{"compound": "tetragonal HfO4Si", "space_group": "I4_1/amd", "system": "interstitial Mo (Mo_{i})", "method": "DD-RSH-CAM", "remark": "a lower state may be missing; less sure for a partly filled d or f shell; this method missed its lab check", "ε(0/1+) − E_v [eV]": 6.29, "E_c − ε(0/1+) [eV]": 2.58, "ε(2-/0) − E_v [eV]": 6.93, "E_c − ε(2-/0) [eV]": 1.93, "ε(4-/2-) − E_v [eV]": 7.61, "E_c − ε(4-/2-) [eV]": 1.26}
{"compound": "cubic Ir", "space_group": "Fm-3m", "system": "P interstitial migration", "method": "r2SCAN+rVV10 on rescaled r2SCAN geometries", "remark": "not checked against measurements; the small cell strains the interstitial, raising its energy; the small cell strains the saddle, raising its energy", "classical energy barrier to three-dimensional migration (no ZPE) [eV]": 2.31, "ZPE-corrected 3D migration barrier (ZPE from r2SCAN) [eV]": 2.29}
{"compound": "adsorbed TiCl4 on a fluorinated monoclinic ZrO2 (-111) surface carrying 18.0 F atoms per nm²", "system": "molecularly adsorbed at 0.75 per nm²", "method": "r2SCAN+rVV10", "remark": "partly dissociated, with a bond stretched by over 18%; the surface is metastable, as it has a lower form; a bond of the surface opens", "surface preparation energy (distortion to the adsorption geometry) [eV]": 2.07, "adsorbate distortion energy [eV]": 2.16, "interaction energy of the deformed adsorbate and surface [eV]": -5.20, "nonlocal dispersion contribution to the adsorption energy [eV]": -0.49, "change in zero-point energy upon adsorption [eV]": 0.03, "highest normal-mode wavenumber of the adsorbate in the harmonic approximation [cm-1]": 471}
{"compound": "bare TiN(100)", "system": "MoO2Cl2 adsorbed on a full inhibitor layer of pivalic acid (bound by tBuCOOH → C5H9O2* + ½ H2; 3.9 per nm²), 1.78 nm² cell, gas at 10 Pa", "method": "transition-state theory on optB88-vdW//r2SCAN+rVV10", "remark": "not checked against measurements; the adsorbed precursor is ionized, so this holds only at about one per cell; the reference layer relaxed to a lower form; with estimated vibrations", "log10 of the equilibrium fractional coverage by the intact molecule at 400 °C, ignoring reactions": -8.1}
{"compound": "La2Si2O7 in non-crystalline form", "system": "reaction Si-O + H2O → Si-OH + H-O of one molecule with one Si-O bond, at one 1.59 Å bond picked for a low transition state, with the attacked Si bonded to 4 O, and the leaving O to 1 Si and 2 La at angles of 105° and 141° to the bond, in the product", "method": "r2SCAN+rVV10", "remark": "a learned potential made the glass; other bonds change too; the attacked bond doesn't fully break", "Si–O distance (attacked atom to leaving atom) [Å]": 1.72, "separation between the Si under attack and the incoming molecule's O [Å]": 1.83, "r(O_mol···H_transferred) [Å]": 3.36, "r(leaving O···transferred H) [Å]": 0.97}
{"compound": "Mo(110) surface alloy with 25 at.% Ni in the outermost layer", "method": "RPBE", "remark": "the added element's arrangement is assumed", "WF [eV]": 4.25}
{"compound": "trigonal Al2Ge2La", "space_group": "P-3m1", "system": "after r2SCAN structural relaxation", "method": "HSE06", "resistivity–mean free path product for transport along a, constant-λ approximation [×10⁻¹⁶ Ω m²]": 13.5, "(ρ₀λ)_c, constant mean free path [×10⁻¹⁶ Ω m²]": 72.7, "ρλ (constant λ, from direction-averaged σ) [×10⁻¹⁶ Ω m²]": 18.6}
{"compound": "clean Ru(0001) surface", "system": "reaction RuO4 → RuO3* + O* at a full inhibitor layer of HCOOH (bound by HCOOH → CHO2* + ½ H2; 7.6 per nm²), less one molecule per cell,, 1.57 nm² slab cell, gas phase at 10 Pa", "method": "transition-state theory on optB88-vdW//r2SCAN+rVV10", "remark": "not checked against measurements; its electronic state is in doubt; the inhibitors move aside, over an unknown barrier; the product can fall back, so it assumes a further step that takes 1 s; with estimated vibrations", "log10(r_net / s⁻¹) per site at 150 °C, competing reactions neglected": -5.3, "log10(r_net / s⁻¹) per site at 250 °C, competing reactions neglected": -4.2, "log10(r_net / s⁻¹) per site at 350 °C, competing reactions neglected": -3.5}